DFT results

5-layer stack of BN in Ab Ca Bc Ca Ac stacking, stacking written from the bottom layer up, anion sites capitalized by DFT-LDA (remark: not checked against measurements; the LDA lacks long-range dispersion) => interlayer binding energy (per interface) 10.21 meV/Å²
dissociation of SO2Br into SOBr and O in the gas phase by B2GP-PLYP-D3(BJ)//ωB97X-D3(BJ) (remark: not checked against measurements) => bond dissociation energy at 0 K 3.66 eV
cerium-doped tetragonal-phase Hf0.5Zr0.5O2 (P42/nmc), doping level 6.25% of cation sites, Hf15Zr15Ce2O64 SQS supercell, one configuration, matched to the polar phase's (001) plane at -2% biaxial strain, own lowest-energy orientation by r2SCAN meta-GGA (remark: not checked against measurements) => mean optical permittivity 5.07
a Si dangling bond (backed by two C and one N) near the interface of nitrided SiO2 on 4H-SiC(11-20), 0.6 Å into the 4H-SiC from interface 1, total charge 0, reaction: Si-H + H2O → Si-OH + H2 by r2SCAN meta-GGA (remark: one path at one site in one model; not checked against measurements) => forward barrier 1.07 eV, reverse barrier 1.50 eV, reaction energy (final less initial state) -0.43 eV
bare HfO2(-111) slab of the monoclinic polymorph, reaction Hf(NMe2)4 → Hf(NMe2)3* + NMe2* (dissociative adsorption), cell cross-section 1.31 nm² parallel to the surface by r²SCAN+rVV10 (remark: not checked against measurements; other bonds change too) => reaction energy (from the separated reactants to the product) -3.13 eV
rutile SnO2 [P4_2/mnm, tetragonal], (F(O) + V(Sn)) complex, charge -3, atom: Sn with 5 O at 1.93 to 2.11 Å and 1 F at 2.08 Å, 2.1 Å from the defect by r2SCAN meta-GGA => Bader charge of Sn (ground state) 2.58 e, change in the Bader charge of Sn (from the perfect crystal) 0.00 e
amorphous In-Ga-Zn oxide (In:Ga:Zn = 2:1:2), Zn atom (neighbours O at 1.95, 1.99, 2.00 and 2.05 Å; H at 1.69 Å; nearest metal Zn at 2.96 Å; 1.69 Å from the defect) at interstitial H (charge 0; as H on metal; nearest metals Zn at 1.7 Å, In at 2.0 Å, Zn at 3.1 Å, In at 3.2 Å and Ga at 3.3 Å) by HSE06 on r²SCAN geometries (remark: a learned potential made the glass; the structure isn't a minimum in HSE06; this form is never the stable one in HSE06) => net s spin on the atom (in its PAW sphere) -0.014 electrons, net p spin on the atom (in its PAW sphere) -0.013 electrons, net d spin on the atom (in its PAW sphere) 0.099 electrons
Ru [P6_3/mmc, hexagonal], open step edge parallel to [1-100] between (0001) terraces, unreconstructed monatomic steps, vicinal (11-26) surface, terrace width 4.0 Å, averaged over the two alternating steps by r²SCAN+rVV10 on rescaled PBEsol geometries (remark: run without spin, though a magnetic state lies lower; such dipoles came out smaller than the few measured ones) => step dipole moment per period (positive if it lowers the work function) 0.364 D
(110) ZnF2 surface, reaction Zn* + F* + HCOOH(g) → Zn(HCOO)* + HF(g) at a top Zn atom (originally bonded to 5 F), simulation cell with a 1.65 nm² cross-section parallel to the surface by rev-vdW-DF2//r²SCAN+rVV10 (remark: not checked against measurements) => reaction energy of the ligand's uptake -0.49 eV
gaseous SiF2(OMe), name: difluoro(methoxo)silicon by ωB97M-V without VV10//ωB97X-D3(BJ) => dipole moment 2.54 D
beta-Ga2O3 [C2/m, monoclinic], (C(O) + N(O)) complex, charge 0, spin 1/2, on the O site with 3 Ga at a mean 1.87 Å and the O site with 3 Ga at a mean 1.87 Å, about Cs symmetry, nucleus: Ga with 5 O at 1.95 to 2.21 Å and 1 C at 2.01 Å, 2.01 Å from the atom with the most spin by DD-PBE0 on HSE06 geometries (remark: this charge is never the stable one; the isotropic part lacks core polarization) => isotropic ⁶⁹Ga hyperfine coupling a -132 MHz, axial ⁶⁹Ga hyperfine coupling b (A∥ = a + 2b) 1.85 MHz
gas-phase reaction Si3H8 + NH3 → SiH(SiH3)2(NH2) + H2 by ωB97M-V//PBE0-D3(BJ) in PySCF => reaction enthalpy at 298 K -22.8 kJ/mol
amorphous SiO2 with 4.1 OH per nm², reaction O-H* + RuO4 → O-RuO3(OH)* at a full inhibitor layer of butylphosphonic acid (bound by BuPO3H2 + OH* → PC4H10O3* + H2O; 3.4 per nm²), 1.45 nm² cell, gas at 10 Pa by transition-state theory on HSE06-D3(BJ)//r²SCAN+rVV10 (remark: not checked against measurements; one patch of a glass that a learned potential made; the slab has a lower form; with estimated vibrations) => log10 of the rate constant of the reaction from the adsorbed state in s⁻¹ (250 °C) -9.7
SiMe4 adsorbed on fluorinated α-Al2O3(0001), with 15.3 bridging F per nm², coverage 0.73 per nm², intact by HSE06-D3//r²SCAN+rVV10 (remark: not checked against measurements) => adsorption energy (negative if bound) -0.39 eV
amorphous InGaZnO4 with 6.9 OH groups/nm², surface Zn atom (bonded to 4 O, and to O of the adsorbate; 2.5 Å below the adsorbate-free surface's top heavy atom) beside reacted CO (turned into CHO2 (with OH from the slab, on In and Zn)), adsorbed at a surface density of 0.86 × 10¹⁴ per cm² by HSE06 ΔSCF on r²SCAN+rVV10 geometries (remark: its lab check passed, but had no case like this; one small patch, and a learned potential made the glass; the surface is metastable, as it has a lower form; its calibration, in a metal, may not carry over; other products may be lower) => core-level Zn 2p3/2 binding energy (from the vacuum level of the adsorbate-free surface, calibrated to one measured line) 1026.05 eV
ZrO2:N in the monoclinic P21/c phase, N on 3.12% of the anion sublattice, compensating V_O on 1.56% of sites, pseudomorphic to the polar phase's (111) plane biaxially strained by 0%, adopting its own minimum-energy orientation, Zr32O61N2 cell by r2SCAN meta-GGA (remark: not checked against measurements; the monoclinic phase is strongly distorted) => mean static permittivity (at fixed strain) 26.9, static permittivity normal to the film (at fixed strain, with its long axis at about 55° to the film's normal, its twofold axis at about 55° to the film's normal and the normal within its acute angle) 24.9, mean optical permittivity 4.94, lowest principal static permittivity (at fixed strain) 18.1, middle principal static permittivity (at fixed strain) 26.5, highest principal static permittivity (at fixed strain) 36.0
reaction Rh(cod)(Cp)* → Rh(cyclo[CCHCHCHCH])(cod)* + H* on Rh(111) precovered with 1.3 (Cp) per nm², 1.57 nm² cell, cod: 1,5-cyclooctadiene by harmonic transition-state theory on RPBE//rev-vdW-DF2 (remark: may be too fast, as any rise to the separated fragments isn't counted; the reactant is unbound in this method, so this means little) => log10 of the forward rate constant in s⁻¹ (200 °C) 10.1, log10 of the forward rate constant in s⁻¹ (300 °C) 10.5, log10 of the forward rate constant in s⁻¹ (400 °C) 10.9
isolated neutral S–Cd diatomic system, lowest electronic state found, head-on collision, vs. center-of-mass energy by scalar-relativistic LDA (remark: not checked against measurements) => distance of closest approach (at 1 eV) 1.765 Å, distance of closest approach (at 3 eV) 1.677 Å, distance of closest approach (at 10 eV) 1.506 Å, distance of closest approach (at 30 eV) 1.285 Å, distance of closest approach (at 100 eV) 1.018 Å, distance of closest approach (at 300 eV) 0.795 Å
(100) HfF4 surface, ligand transfer F* + Si(CH3)4 → CH3* + SiF(CH3)3, which hands CH3 to a top Hf atom (originally bonded to 6 F), simulation cell with a 1.52 nm² cross-section parallel to the surface by rev-vdW-DF2//r²SCAN+rVV10 (remark: r2SCAN+rVV10 missed its lab check on barriers) => activation barrier (from the adsorbed state) 1.39 eV, transition-state energy (relative to the separated reactants) 1.00 eV, reverse barrier (from the adsorbed products) 1.06 eV, overall barrier (largest rise from any state to a later one, desorption included) 1.39 eV
pristine Ir(111), C atom (bonded to H and 2 C, and to Ir of the surface; C-C 1.49 to 1.51 Å, C-surface Ir 2.08 Å; one of 2 alike) of intact adsorbed CoCp2, adsorbed at a surface density of 0.98 × 10¹⁴ per cm² by RPBE ΔSCF on r²SCAN+rVV10 geometries (remark: its lab check passed, but had no case like this; partly dissociated, with a bond stretched by over 18%) => core-level C 1s binding energy (from the Fermi level, calibrated to one measured line) 283.73 eV
self-trapped holes (a peroxide at charge +2) in amorphous In-Ga-Zn oxide (In:Ga:Zn = 3:1:2), on atoms within a few Å of an O site at the top of the valence band, originally bonded to Zn at 1.96 Å, In at 2.05 Å, In at 2.07 Å, Fermi level at the conduction band minimum, against the perfect film by HSE06 (relaxed in HSE06) (remark: a learned potential made the glass; not checked against measurements, and a related check on crystals missed; one site in one model) => formation energy (charge +2) 2.84 eV, formation energy (charge +1) 1.62 eV
Si, migration of the hafnium interstitial, path: the lowest for long-range travel, charge 0 by DFT (PBEsol) (remark: a change of spin could lower the barrier; the same calculation in r2SCAN missed its lab check) => lowest principal value of the saddle's elastic dipole less the ground state's orientation average (positive if it expands the crystal) -4.1 eV, middle principal value of the saddle's elastic dipole less the ground state's orientation average (positive if it expands the crystal) 6.2 eV, highest principal value of the saddle's elastic dipole less the ground state's orientation average (positive if it expands the crystal) 14.3 eV
isolated neutral Cl–Mn diatomic system, lowest electronic state found, head-on collision, vs. center-of-mass energy by scalar-relativistic ωB97M-V (remark: not checked against measurements) => distance of closest approach (at 1 eV) 1.634 Å, distance of closest approach (at 3 eV) 1.557 Å, distance of closest approach (at 10 eV) 1.396 Å, distance of closest approach (at 30 eV) 1.179 Å, distance of closest approach (at 100 eV) 0.904 Å, distance of closest approach (at 300 eV) 0.695 Å
C6H6 adsorbed on N/Ti-terminated TiN(100) by optB88-vdW//rev-vdW-DF2 (remark: the same calculation in rev-vdW-DF2 missed its lab check on binding energies) => harmonic free energy of adsorption at 10 Pa (200 °C) 0.35 eV, harmonic free energy of adsorption at 10 Pa (300 °C) 0.57 eV, harmonic free energy of adsorption at 10 Pa (400 °C) 0.78 eV